Computed values

4H-SiC in P6₃mc, Si_{C}-Fᵢ complex, 4H polytype, charge +3, on the C site with 4 Si at 1.89 Å, atom: Si with 1 F at 1.72 Å, 1 C at 1.97 Å and 3 Si at 2.17 to 2.56 Å, part of the defect by r2SCAN => ground-state Bader charge of Si 0.39 e
bare (10-10)-oriented β-Si₃N₄ surface, surface Si atom (bonded to 3 N, and to Cl of the adsorbate; 0.4 Å above the adsorbate-free surface's top heavy atom; Si-N 1.69 to 1.76 Å, Si-adsorbate Cl 2.04 Å; one of 2 alike) beside reacted ZrCl4 (split into Cl2Zr (on N and Si) and 2 × Cl (on Si)), at a coverage of 0.76/nm² by r2SCAN on r2SCAN+rVV10 geometries (remark: other products may be lower) => ground-state Bader charge of Si 3.06 e, Bader charge on Si in the core-hole state, including the charge of the hole 2.91 e
OH/H-terminated Si(100)-(2×1) (one of each per dimer, all OH on the same side of the dimer row), Si atom (bonded to 2 H, and to O of the surface) of intact adsorbed SiH2, at a coverage of 0.85/nm² by r2SCAN on r2SCAN+rVV10 geometries (remark: the surface is metastable, as it has a lower form; at best metastable, as a reacted form is lower) => ground-state Bader charge of Si 1.49 e, Bader charge on Si in the core-hole state, including the charge of the hole 1.25 e, adsorbate's uptake of Bader electrons in response to core ionisation (overstates the charge transfer) 0.40
Si0.5Ge0.5(100)-(2×1), with one H on each dimer atom, surface Si atom (bonded to H, Si and Ge, and to F of the adsorbate; level with the adsorbate-free surface's top heavy atom) beside reacted SF4 (split into F3S (on Ge) and F (on Si)), coverage 0.82 per nm² by r2SCAN on r2SCAN+rVV10 geometries (remark: one random arrangement of the alloy; other products may be lower) => ground-state Bader charge of Si 1.54 e, Bader charge on Si in the core-hole state, including the charge of the hole 0.72 e